[r2SCAN meta-GGA] Ti4C2BiAs (space group No. 187): density of states at the Fermi level = 0.51 per eV per atom
[r2SCAN+rVV10] As (arsenic) (space group No. 164): density of states at the Fermi level = 0.11 per eV per atom
[r2SCAN meta-GGA] ScHf2AlC (space group No. 123): density of states at the Fermi level = 0.41 per eV per atom
[r2SCAN meta-GGA] MoNi2Pt5 (space group No. 55): density of states at the Fermi level = 0.90 per eV per atom
[r2SCAN meta-GGA] La3Pt8In (space group No. 160): density of states at the Fermi level = 0.56 per eV per atom
[r2SCAN meta-GGA] Sc3Ni2Si4 (space group No. 12): density of states at the Fermi level = 0.39 per eV per atom
[r2SCAN meta-GGA] LiYGa4 (space group P-6m2): density of states at the Fermi level = 0.068 per eV per atom
[r2SCAN meta-GGA] CoNiIr (space group Imm2): density of states at the Fermi level = 0.99 per eV per atom
[r2SCAN meta-GGA] YMg5Ir (space group No. 63): density of states at the Fermi level = 0.37 per eV per atom
[r2SCAN meta-GGA] TiRh3Zn2 (space group No. 123): density of states at the Fermi level = 0.34 per eV per atom
[r2SCAN meta-GGA] Au4AlGe (space group No. 15): density of states at the Fermi level = 0.33 per eV per atom
[r2SCAN meta-GGA] La4NiSn (space group No. 11): density of states at the Fermi level = 0.68 per eV per atom